crystal; space group; method; formation enthalpy [eV atom⁻¹]
GeSiW; Cmcm; PBE; -0.1